- the aqueous cleavage of the Si-N bond of Si(NH2)F2-NHSiH3 (a cluster model of silicon nitride) by water (helped by NH3), 3 further explicit waters, etchant at 1 mol/L, associative path: ωB97M-V/C-PCM//B3LYP-D4 (remark: this method missed its lab check; in ωB97M-V/SMD it lies below a neighboring minimum, so is no barrier from that side) free energy of the H-transfer transition state TS4 relative to the isolated reactants at 25 °C 5.4 kJ/mol, G(TS5) − G(separated reactants) for H transfer at 25 °C 1.9 kJ/mol
- N2O on EtCp-precovered Mo(110) (2.3 EtCp/nm²), surface cell area 1.75 nm²: rev-vdW-DF2 (remark: this method missed its lab check on clean surfaces; an adsorbed state may be short-lived; it may split as it lands) adsorption energy E_ads (negative = bound) -3.17 eV
- c-BN, antisite nitrogen on the boron sublattice (N_B), charge 0, C3v symmetry, atom: the defect's N, with 3 N as neighbours: DFT-r2SCAN largest eigenvalue of the on-site force-constant matrix (all other atoms held fixed) 49.5 eV/Å², self-force constant along the middle principal axis with the rest of the lattice frozen 48.7 eV/Å², on-site IFC (softest axis, other atoms fixed) 13.6 eV/Å²
- MgO (Fm-3m), Al on Mg's site next to B on Mg's site, charge +1, spin 1/2, about Cs symmetry, nucleus: Mg with 6 O at 2.04 to 2.12 Å and 1 B at 2.53 Å, 2.53 Å from the atom with the most spin: DD-PBE0 on HSE06 geometries (remark: the isotropic part lacks core polarization) A_iso(²⁵Mg) -3.36 MHz, axial component b of the ²⁵Mg hyperfine tensor (A_∥ = A_iso + 2b) -0.16 MHz
- C diffusion along the coincidence interface of Mo(110) with Si-terminated 3C-SiC(111), matched at 6:5 surface cells, rotated by 19.5°, SiC strained by 2.3% and 0.2%: DFT-r2SCAN (remark: this method missed its lab check; an idealized interface) energy barrier for interstitial carbon migration parallel to [-111] 1.21 eV, energy barrier for interstitial carbon migration parallel to [1-12] 1.71 eV
- polar o-HfO2 co-doped on the cation sublattice with Al (6.25%) and Ta (6.25%), (001)-oriented film at -2% epitaxial strain, biaxial, one Hf28Al2Ta2O64 special quasirandom structure, uniform switching through the Pbcm phase, oxygen ions passing through the cation planes: r2SCAN+rVV10 mean anion displacement relative to the cations 0.717 Å, effective charge per anion over the polarisation reversal path -1.97 e
- CoSi2 (Fm-3m), Hf on Si's site near Si on Co's site: LAK + defect scattering theory (remark: not checked against measurements) Δρ_0/c in the dilute limit 16.2 μΩ cm per at.%
- zinc-blende AsGa, pair made of a missing gallium atom and a tin substitutional on gallium (v_Ga–Sn_Ga), overall spin moment 1 μB when the defect charge is -1, 0 μB when it is -2: DD-r2SCAN (remark: such values missed their lab check) ħω_eff, charge state q = -1, along the -1/-2 configuration coordinate 11 meV, relaxation energy in charge state -2, from the equilibrium geometry of charge state -1 0.22 eV, Huang-Rhys parameter for charge state -2, from the relaxed geometry of charge state -1 15, ħω_eff, charge state q = -2, along the -1/-2 configuration coordinate 14 meV, FWHM at 0 K of the luminescence from electron capture by a centre of charge -1 0.15 eV